Crystal, Symmetry, System, Method, Remark, Result
alpha-Al3Y, -, "monocrystalline, zero surface specularity, mean over crystallographic orientations", r2SCAN + a Boltzmann size-effect model, not checked against measurements; its bulk resistivity comes from a calculation that missed its lab check, thin-film resistivity at 295 K and 5 nm thickness 39.0 micro-ohm cm; thin-film resistivity at 295 K and 10 nm thickness 28.9 micro-ohm cm; thin-film resistivity at 295 K and 20 nm thickness 23.5 micro-ohm cm; thin-film resistivity at 295 K and 50 nm thickness 20.1 micro-ohm cm
"Si(001)-(2×1):H surface with SB steps of the rebonded type, bare only at the reaction site", -, "reaction CH3* + H* → CH4(g) (recombinative desorption) at two neighbouring rebonded atoms at a step's foot (Si-CH3 and Si-H), slab model with a 4.73 nm² lateral cell", HSE06-D3(BJ)//r2SCAN+rVV10 with a ωB97M-V cluster correction, "r2SCAN+rVV10 missed its lab check on barriers; a state with two lone dangling bonds may have a lower, spin-polarized form", barrier height 3.37 eV
bcc-Mo(110)/N/fcc-Cu(111) heterostructure with nitrogen at an areal density of 7.8 atoms/nm², -, "from bottom to top, interface supercell of 11:14 surface cells, strain no more than 1.7%, close-packed rows 4° off those of the crystal before", r2SCAN, this method missed its lab check; an idealized interface, "W_sep,min 2.03 J/m2"
monoclinic ZrO2, P21/c, Ru on Zr's site, HSE06, -, dNN(Ru–O) at q = +3 1.80 angstrom; off-center displacement of Ru (charge state +3) 0.07 angstrom; dNN(Ru–O) at q = +2 1.85 angstrom; off-center displacement of Ru (charge state +2) 0.04 angstrom; dNN(Ru–O) at q = +1 1.86 angstrom; off-center displacement of Ru (charge state +1) 0.26 angstrom
clean Cu(111), -, "HfCl4 adsorbed on a full inhibitor layer of acetylacetone (enol) (bound by Hacac → C5H7O2* + ½ H2; 2.7 per nm²), 1.48 nm² of surface per supercell", optB88-vdW//r2SCAN+rVV10, "not checked against measurements; the inhibitors move aside, over an unknown barrier", energy change on adsorption of the intact molecule (negative if bound) -1.86 eV
amorphous In-Ga-Zn oxide (In:Ga:Zn = 4:2:3), -, "O atom (bonded to 1 In and 2 Zn; to 2 In and 2 Zn without the defect; 2.02 Å from the defect) at interstitial H (charge -1; as a hydroxyl; nearest metals Zn at 2.4 Å, Ga at 2.5 Å, Zn at 3.0 Å, In at 3.2 Å and Ga at 3.3 Å)", r2SCAN, "not checked against measurements; a learned potential made the glass; it may ionize in a larger cell; metals trap two of the electrons, and in HSE06 such forms are almost never as stable as charge +1; includes a lasting rearrangement of the glass; without the cell's charged background, about 0.2 eV higher per unit of positive charge; with the core hole its sign may differ", "O 1s binding energy shift in the initial-state approximation, relative to the O mean in the pristine film -0.56 eV; initial-state ΔBE(O 1s) vs. the same atom without the defect -0.50 eV"
vacuum-separated HfO2 (011) slab containing 8 cation planes and constructed from the non-centrosymmetric orthorhombic structure (space group Pca2_1), -, "polar axis: c, biaxial strain: -3%, adsorbates: none", r2SCAN+rVV10, not checked against measurements; it may have no barrier to the lower form; only metastable, average bond length of 2-fold coordinated O at the negative polar surface 1.99 angstrom; mean Bader charge qB of oxygen with 2 cation neighbours at the negatively polarised face -1.24 e; average bond length of 3-fold coordinated O at the negative polar surface 2.08 angstrom; mean Bader charge qB of oxygen with 3 cation neighbours at the negatively polarised face -1.30 e
amorphous InGaZnO4, -, "O atom (bonded to 1 In, 1 Ga and 1 Zn; to 2 In, 1 Ga and 1 Zn without the defect; 3.12 Å from the defect) at an O vacancy (charge 0; the missing O was bonded to 2 In, 1 Ga and 1 Zn; nearest metals In at 1.9 Å, Zn at 2.0 Å, Ga at 2.0 Å, In at 2.1 Å and Zn at 3.3 Å)", r2SCAN, not checked against measurements; a learned potential made the glass; with the core hole its sign may differ, "O 1s binding energy shift in the initial-state approximation, relative to the O mean in the pristine film -0.24 eV; initial-state ΔBE(O 1s) vs. the same atom without the defect -0.51 eV"
near-interface O vacancy in SiO2/4H-SiC(11-20), -, "layer: amorphous SiO2, distance from interface 2: 1.7 Å, bonded atoms: 2 Si", HSE06, one site in one model; the defect moves or rebonds away from this site; this method missed its lab check, defect effective U parameter centered on charge state +1 -0.10 eV; defect effective U parameter centered on charge state 0 2.41 eV
reaction RuCl2(CO)2* → RuCl(CO)2* + Cl* on Ru/Si-terminated CsCl-type RuSi(110), -, -, RPBE//rev-vdW-DF2, this method puts whole depositions too far uphill, ΔE_rxn (species adsorbed separately) -0.06 eV
amorphous SiO2 with 4.1 OH per nm², -, "etch step (*O)2Si(OH)2 + HF(g) + H2O(g) → (*O)2SiF(OH) + H2O(g) + H2O(g) (HF replacing OH, with H2O as the proton's relay), at a site where one Si atom starts bonded to O at 1.60, O at 1.63, O at 1.64, O at 1.64 Å, 1.45 nm² cell", transition-state theory on HSE06-D3(BJ)//r2SCAN+rVV10, "r2SCAN+rVV10 missed its lab check on barriers; one patch of a glass that a learned potential made; one site of one small amorphous model; the products lie above the transition state; the surface is metastable, as it has a lower form", "log10 of the unimolecular rate constant in s⁻¹ at 25 °C, adsorbed state to transition state -1.6; log10 of the unimolecular rate constant in s⁻¹ at 250 °C, adsorbed state to transition state 3.8; log10 of the unimolecular rate constant in s⁻¹ at 600 °C, adsorbed state to transition state 6.7"
HfF4(100) slab, -, "ligand transfer F* + Hhfac → hfac* + HF, which hands hfac to a top Hf atom (originally bonded to 6 F), periodic surface cell, 1.52 nm² in area", r2SCAN+rVV10, not checked against measurements, "binding energy of the reactant on the surface before reaction (negative if bound) -1.58 eV; overall reaction energy, separated reactants to separated products -0.75 eV; reaction energy from the separated reactants to the adsorbed products, before desorption -1.35 eV; E_des(product) 0.59 eV"
gas-phase oxidative addition of H2 to [Ir(acac)(cod)] to give [IrH2(acac)(cod)], -, "acac: acetylacetonate, cod: 1,5-cyclooctadiene", PW6B95-D3(BJ)//ωB97X-D3(BJ), the same calculation in ωB97M-V missed its lab check on transition metals' reaction enthalpies, ΔH of reaction at 298 K 10.6 kJ/mol
Σ3 [1-10] (110)/(114) ATGB in rocksalt TiC, -, -, r2SCAN, not checked against measurements, work of separation of the perfect crystal along the grain boundary planes 7.29 J/m2
"H2S adsorbed on Si0.5Ge0.5(100)-(2×1), with one Cl on each dimer atom", -, "coverage 0.82 per nm², intact", RPA@PBEsol//r2SCAN+rVV10, not checked against measurements; one random arrangement of the alloy, "adsorption energy, defined as E(adsorbate/surface) − E(surface) − E(free adsorbate) -0.12 eV"
gas-phase dissociation ZnEt(OSiH3)⁻ → ZnEt + SiH3O⁻, -, -, ωB97M-V//ωB97X-D3(BJ), not checked against measurements, dissociation energy at 0 K 1.55 eV
wurtzite ZnO with Mg on 75% of the cation sites, -, "stress-free, one quasi-random Mg36Zn12O48 cell, single domain", r2SCAN, not checked against measurements, "piezoelectric tensor component e33 1.66 C/m²; piezoelectric tensor component e31 -0.66 C/m²; piezoelectric tensor component e15 -0.41 C/m²; e31,eff of a substrate-clamped thin film -1.71 C/m²"
monoclinic Ga2O3, -, "H at an interstitial site paired with a Fe-on-Ga substitution, charge +1, at a 6-fold site of Ga, Cs symmetry, local vibrational mode: the 3rd highest of 3, a bend or wag of H across its bond to O", r2SCAN, -, proportion of the vibrational mode's kinetic energy localised on the hydrogen of the defect 0.96; fractional contribution to the kinetic energy of the mode from one oxygen atom located 1.06 Å from the defect hydrogen 0.02
C at the asymmetric 31° grain boundary (-5 -3 4)/(-3 2 1) in θ-CuAl2, -, "most stable arrangement found, 1.81 solute atoms per nm²", LAK + Landauer transport, the same calculation in r2SCAN missed its lab check on pure metals' clean boundaries, segregation-induced change in GB specific resistance 0.16 fΩ m²; area-normalized resistance 1.19 fΩ m²; mean electron reflection probability for incidence from the (-5 -3 4) grain 53.3 %; mean electron reflection probability for incidence from the (-3 2 1) grain 51.9 %; Landauer–Büttiker conductance per unit area 0.4405 ×10¹⁵ S/m²
interstitial H in amorphous In-Ga-Zn oxide (In:Ga:Zn = 10:1:1), -, "177-atom sample no. 6, Fermi level at the conduction band minimum, against ½H2", HSE06 (relaxed in HSE06), a learned potential made the glass; not checked against measurements, "formation energy E^f[X^q] of the lowest-energy site, q = +1 -1.53 eV; formation energy at the most stable site in charge state -1 (hydride only at charge -1) 0.66 eV"
elementary step cyclo[CCH2CH2CHCHCH2CHCH]* + O* -> cyclo[CCCH2CH2CHCHCH2CH]* + OH* on the Rh(211) surface, -, -, r2SCAN+rVV10//rev-vdW-DF2, not checked against measurements; the slab's lower magnetic state isn't used, ΔE_rxn (species adsorbed separately) -0.46 eV
polar orthorhombic (Pca21) ZrO2 with Y on 12.5% of the cation sites and compensating vacancies on 3.12% of the O sites, -, "(111) epitaxial film, +2% biaxial strain, alloy modeled by one Zr28Y4O62 SQS", r2SCAN+rVV10, not checked against measurements; the polar phase is strongly distorted; a more distorted form of the stress-free polar phase is lower, ε∞ (mean) 4.84
CHOH adsorbed on Si/Ti-terminated Ti5Si3(0001), -, -, r2SCAN+rVV10//rev-vdW-DF2, "the same calculation in rev-vdW-DF2 missed its lab check; run without spin, with rev-vdW-DF2's change with spin added; the program warned about an electronic state", "formation energy referenced to gas-phase CH4, H2O and H2 0.38 eV"
supported Sn_5 cluster on a single layer of MoS2, -, lowest-energy structure lying parallel to the surface, r2SCAN+rVV10, -, "shortest intracluster Sn–Sn distance 2.89 angstrom; min. distance to a surface sulfur atom 2.71 angstrom; cluster net charge from Bader analysis 0.79 e; ms of the cluster (Hirshfeld, net) 0.0 μ_B; energy to detach the cluster from the support with its shape held frozen (positive if bound) 1.47 eV"